formula, symmetry, system, theory, remark, result
Ga2O3 in non-crystalline form, -, "one He atom, at the migration bottleneck of one glass model, inside a ring with 5 Ga and 5 O members, centred 1.43 Å from the nearest atom before gas insertion, tightest contact 2.12 Å from guest He to host O", r²SCAN+rVV10, not checked against measurements; a learned potential made the glass; bonds of the glass change, Ea for permeation (highest transition state on the easiest route through the glass vs. the free gas) 1.56 eV; migration barrier from the lowest-energy site to the highest saddle point on the most favorable path through the glass 1.56 eV; ΔZPE (permeation barrier) 0.07 eV
gaseous SiH3(NiPr2), -, name: (diisopropylamino)silane (DIPAS), ωB97X-D3(BJ), -, θ_max(H–Si–N) 115 °
a-InGaO (In:Ga = 1:5), -, "O atom (bonded to 2 In and 1 Ga at 1.88 to 2.20 Å), undefected host, quenched structure no. 2", HSE06 on r²SCAN geometries, such values missed their lab check; a learned potential made the glass, ¹⁷O NMR quadrupolar coupling parameter C_Q 5.68 MHz
excess Li atom in non-crystalline Ti37Al27C36, -, "relaxation started from the biggest holes in the network, averaged over sites", r²SCAN, a learned potential made the glass, m_Li at the local minimum 0.0 μB; dNN of Li at its relaxed site 2.11 Å
Si(001)/nitrided SiO2/HfO2 stack, -, O atom (bonded to 2 Si at 1.62 to 1.71 Å with an angle of 148°; 1.7 Å from the defect's centre; at the Si/SiO2 interface at the channel's lower face) at a Si dangling bond (backed by two Si and one O) (charge -1; at the Si/SiO2 interface at the channel's lower face) in a stack, PBEsol ΔSCF on HSE06 geometries, atoms' shifts narrowly missed their lab check; one small model of the interface, O 1s core-electron binding energy (CEBE) minus its mean inside the amorphous SiO2 on the channel's top face without the defect -1.79 eV; initial-state part of the O 1s shift (relative to the mean line inside the amorphous SiO2 on the channel's upper face without the defect) -0.66 eV; final-state (screening) part of the O 1s shift (relative to the mean line inside the amorphous SiO2 on the channel's upper face without the defect) -1.13 eV
amorphous In-Ga-Zn-O (In:Ga:Zn = 1:1:4), -, O atom (of those within 4 Å) whose 1s level changes most at interstitial H (charge -1), r²SCAN ΔSCF, "not checked against measurements; a learned potential made the glass; without the cell's charged background, about 0.2 eV higher per unit of positive charge; some sites include a lasting rearrangement of the glass; most sites probably have a lower form", "avg. ΔBE(O 1s) (16 sites, vs. mean O BE of the defect-free film) -0.38 eV; O 1s chemical shift with respect to the average O 1s binding energy in the defect-free film, lowest of 16 sites -1.05 eV; maximum ΔEB(O 1s) over 16 sites, referenced to the mean for O in the defect-free film 0.82 eV; O 1s XPS binding energy shift from the oxygen average of the defect-free film, mean of the 3 sites coordinated to 1 In and 2 Zn -0.90 eV; O 1s XPS binding energy shift from the oxygen average of the defect-free film, mean of the 3 sites coordinated to 1 In and 3 Zn -0.58 eV"
transition state in the aqueous cleavage of the Ge-Ge bond of GeH2(GeH3)-GeH3 (a cluster model of germanium) by H2F3⁻, -, "3 further explicit waters, etchant at 1 mol/L, direct path with no adduct; at this point: Ge-F forms, Ge-Ge breaks and 3 H transfers", ωB97M-V/SMD//B3LYP-D4, -, WBI of the Ge–Ge bond to the leaving group 0.06; q_IAO(central Ge) 0.71 e; intrinsic atomic orbital (IAO) charge of the departing germanium -0.19 e; Ge-F WBO (bond being formed) 0.54
m-hafnium dioxide, -, "B_i defect, total spin moment of 1 μB in the +2 charge state and 0 μB in the +1 charge state, with a metastable structure in the +1 charge state", r²SCAN, one charge is never the lowest (negative U); such energies were too low in their lab check, "vertical transition energy for radiative electron capture, initial charge state +2 0.35 eV; vertical absorption energy for exciting an electron from the defect at charge +1 to the conduction band 3.12 eV"
"Al2O3(0001) (α phase, clean surface)", -, "Si atom (in Cl2HSi; bonded to H and 2 Cl, and to O of the surface) of reacted SiHCl3 (split into Cl2HSi (on Al and O) and Cl (on Al)), adsorption density 0.73 nm⁻²", r²SCAN on r²SCAN+rVV10 geometries, other products may be lower, "Si Bader charge (ground state) 2.88 e; Bader charge on core-ionised Si, counting the hole's positive charge 2.35 e; change in adsorbate Bader electron population from the ground state to the core-hole state (overestimates electron transfer) 0.35"
lanthanum iridium silicide (LaIrSi3), I4mm, geometry optimized at the r²SCAN level, HSE, -, ⟨vF⟩ 7.44 ×10⁵ m/s
amorphous phosphosilicate with a 1:8 phosphorus-to-silicon atom ratio (represented by Si32P4O74), -, "reaction Si-O + H2O → Si-OH + H-O of one molecule with one Si-O bond, attack on the Si of one SiO4 unit, at a 1.65 Å bond selected for a low-lying product, leaving O attached to 1 P and 1 Si at an angle of 130°", transition-state theory on r²SCAN+rVV10, "not checked against measurements; the glass is a bond-switching model; may be several orders of magnitude too high; rough, as the saddle's unstable mode wasn't resolved; no tunnelling or back reaction", "log10(k/s⁻¹) at 25 °C, with the molecule already next to the bond -4.2; log10 of the reaction rate per bond in s⁻¹ at 25 °C, in equilibrium with the gas at 1 bar -5.4"
interstitial O in amorphous In-Ga-Zn oxide (In:Ga:Zn = 10:1:1), -, "at a site where it rests at charge 0 as a peroxide ion, with O bonded to In at 2.13 Å, In at 2.20 Å, and O bonded to In at 2.14 Å, In at 2.29 Å, In at 2.47 Å", HSE, "a learned potential made the glass; not checked against measurements, and a related check on crystals missed; a single hole may be bound too weakly; one site in one model", (-1/0) CTL below the CBM 0.70 eV; (-2/-1) CTL below the CBM 0.80 eV; (-1/0) CTL above the VBM 1.41 eV; (-2/-1) CTL above the VBM 1.30 eV
aqueous cleavage of the Si-O bond of Si(OH)3-OB(OH)3⁻ (a cluster model of borosilicate glass) by water (helped by H3PO4), -, "explicit solvation by 3 further H2O, 1 mol dm⁻³ etchant, by an associative mechanism", PBE0-D3(BJ)/SMD//B3LYP-D4, this method missed its lab check; the change with temperature is unreliable, log10 of the pseudo-first-order Eyring rate constant per bond in s⁻¹ at 80 °C and 1 mol/L etchant 1.1; log10 of the pseudo-first-order Eyring rate constant per bond in s⁻¹ at 160 °C and 1 mol/L etchant 2.9
polar orthorhombic (Pca21) Hf0.5Zr0.5O2 with Mn on 3.12% of the cation sites and compensating vacancies on 1.56% of the O sites, -, "stress-free, one quasi-random Zr16Hf15MnO63 cell, single domain, axis 1 the long one and 3 along the polarization as counted from fluorite", HSE, not checked against measurements, elastic constant C11 352 GPa; elastic constant C22 397 GPa; elastic constant C33 398 GPa; elastic constant C23 130 GPa; elastic constant C13 104 GPa; elastic constant C12 135 GPa
single Ni adatom on free-standing pristine monolayer 1H-WSe2 under 4% biaxial tensile strain, -, as adsorbed, r²SCAN+rVV10, -, Bader partial charge of nickel -0.08 e; Hirshfeld-partitioned spin magnetization on Ni 0.00 μB; total magnetisation 0 μB; minimum Ni–Se separation 2.31 Å; minimum Ni–W separation 2.34 Å
hydroxylated α-cristobalite SiO2(101) with 4.9 single silanols per nm², -, "reaction O-H* + SiH2(NEt2)2 → O-SiH2(NEt2)* + HNEt2 (first ligand exchange), lateral cell area of 1.63 nm²", r²SCAN+rVV10, this method missed its lab check on barriers, "Ea from the adsorbed state 0.32 eV; saddle-point energy relative to the separated reactants -0.74 eV; activation energy of the reverse reaction starting from the adsorbed products 0.67 eV; maximum uphill energy along the full pathway through desorption, from any state to any later one 0.41 eV"
intact N2 molecule in the interstitial space of amorphous In–Ga–Zn oxide (In/Ga/Zn = 1/4/1), -, "defect charge 0, in molecular form as N2, without metal–nitrogen bonding", r²SCAN, a learned potential made the glass, N–N bond length 1.094 Å; highest harmonic LVM wavenumber of the defect in a rigid host 2391 cm⁻¹; mean atoms-in-molecules (AIM) charge of that nitrogen -0.04 e
carborundum, P6_3mc, "SSSF (4,2) on (0001), 6H polytype, Zhdanov notation read towards the Si face, 3% compressive strain normal to the plane, including the work against that constant stress", PBEsol on r²SCAN geometries, -, "potential energy offset for electrons across the fault, cation-face side minus anion-face side 0.001 eV"
amorphous Sc2O3, -, over 5 cells of 105 atoms, PBE0-D3(BJ) on r²SCAN+rVV10 geometries, a learned potential made the glass, calculated median electronic gap at k = 0 including band tails 6.22 eV
monoclinic ZrO2, P21/c, "interstitial Zr, charge +1, spin 1/2, about C1 symmetry, nucleus: O with 5 Zr at 2.16 to 2.44 Å and 1 O at 2.45 Å, 2.44 Å from the atom with the most spin", HSE, -, principal component of A(¹⁷O) with the smallest absolute value -8.41 MHz; ¹⁷O principal hyperfine coupling constant (middle by magnitude) -9.65 MHz; principal component of A(¹⁷O) with the largest absolute value -11.6 MHz; core spin-polarisation contribution to A_iso(¹⁷O) -0.20 MHz
a-SiOCN containing 11 at.% H (Si40O40N18C10H14 cell), -, "one He atom, site: bottleneck of one cell, ring atoms: 11 Si, 2 C, 2 N, 7 O, center to nearest atom of undisturbed glass: 2.25 Å, closest contact: He–H 2.28 Å", r²SCAN+rVV10, the glass is a bond-switching model, jump length across the barrier 6.5 Å; maximum net host-atom displacement Δr_max for the jump 0.0 Å; ETS − E(shallower site) for that single hop at coarser settings 0.05 eV; ETS − E(deeper site) for that single hop at coarser settings 0.06 eV
pair of neutral Si and Bi atoms in vacuum, -, "lowest state found, referenced to the free atoms", scalar-relativistic Hartree-Fock, not checked against measurements, pair interaction energy at an interatomic distance of 0.25 Å 10812.8 eV; pair interaction energy at an interatomic distance of 0.3 Å 6962.9 eV; pair interaction energy at an interatomic distance of 0.35 Å 4718.1 eV; pair interaction energy at an interatomic distance of 0.4 Å 3304.9 eV; pair interaction energy at an interatomic distance of 0.45 Å 2364.9 eV; pair interaction energy at an interatomic distance of 0.5 Å 1728.8 eV
reaction Ru(dmbd)(CO)* → Ru(dmbd)* + CO* on Ru(0001), -, "dmbd: 2,3-dimethylbutadiene", rev-vdW-DF2, this method missed its lab check, energy barrier for the surface reaction from the adsorbed initial state 0.30 eV
Sr-Au-Zn compound Sr2Au6Zn3, R-3c, geometry optimized at the r²SCAN level, HSE06 + Boltzmann transport with a constant mean free path, the same calculation in r2SCAN missed its lab check; the mean Hall coefficient's sign depends on the scattering that is assumed, apparent carrier concentration from the magnitude of the mean Hall coefficient at 295 K 9.08 ×10²² cm⁻³; Hall-effect mobility at 295 K per nm of carrier mean free path 0.397 cm² V⁻¹ s⁻¹
wurtzite zinc(II) oxide, -, at 300 K within the relaxation time approximation, HSE06 (partly with r²SCAN force constants) + Boltzmann transport (3- and 4-phonon and isotope scattering), -, phonon mean free path Λ corresponding to a normalized cumulative thermal conductivity of 10% 17 nm; phonon mean free path Λ corresponding to a normalized cumulative thermal conductivity of 50% 170 nm; phonon mean free path Λ corresponding to a normalized cumulative thermal conductivity of 90% 2400 nm
monoclinic ZrO2(001) on amorphous SiO2, -, O atom (bonded to 3 Zr at 2.04 to 2.15 Å; 1.8 Å into the monoclinic ZrO2 from the interface) in a stack, HSE06 ΔSCF, atoms' shifts narrowly missed their lab check; one small model of the interface, O 1s BE shift vs. the mean BE inside m-ZrO2 -0.09 eV
Cl at the Σ7 (321)[-111] symmetric tilt grain boundary in fcc Ir, -, one solute atom per 0.83 nm², GGA-PBEsol, the same calculation in r2SCAN missed its lab check, "solute binding energy at the most stable site relative to a substitutional site in bulk Ir, negative if bound -2.19 eV"
reaction SiHN(C(CH3)(NCH3))(CH3)* → Me-amd* + SiH* on Sc/Si-terminated ScSi(010) (axes c < a < b), -, "Me-amd: N,N'-dimethylacetamidinate", optB88-vdW//rev-vdW-DF2, not checked against measurements; the program warned about an electronic state, "reaction energy relative to isolated adsorbed species, without coadsorbate interactions -1.13 eV"
rearranged OH-bearing amorphous InGaZnO4 slab with 6.9 Br atoms per nm² in place of OH, -, "reaction OH(surface) + HBr(g) → Br(surface) + H2O(g), A = 1.16 nm² per surface cell", r²SCAN+rVV10, "not checked against measurements; a rebuilt layer, which a real surface needn't reach; one patch of a glass that a learned potential made", "avg. reaction energy, zero to current coverage -0.55 eV; average reaction energy from 5.2 per nm² to this coverage -0.22 eV"
3-layer stack of GaSe in AbbA BccB CbbC stacking, -, "stacking notation starts at the bottom, capitals mark anions", rev-vdW-DF2 with spin-orbit coupling, not checked against measurements, fraction of the CBM probability density in layer 2 from the bottom 38 %; fraction of the CBM probability density in layer 3 from the bottom 30 %
"ZnO:Sb (P6_3mc, N_Sb = 8.8×10²⁰ cm⁻³, substitutional on 2.08% of the Zn sublattice)", -, "ordered neutral dopants, r2SCAN lattice parameters of the pristine host, site symmetry 3m, spin-orbit coupling neglected", r²SCAN, "not checked against measurements; another form is close in energy, and other methods may prefer it", "doped-to-undoped band velocity ratio at the Fermi surface, corrected for supercell band folding 0.91; fraction of spectral weight remaining in the unfolded band at the Fermi surface (FS) 84 %; Sb-projected weight of the band at EF 3.7 %; wavefunction weight of the undoped band on the replaced atom at kF 0.9 %"
gaseous W(vinyl)F5, -, name: pentafluoro(vinyl)tungsten, ωB97M-V without VV10//ωB97X-D3(BJ), not checked against measurements, static electronic polarizability (αxx + αyy + αzz)/3 11.0 Å^3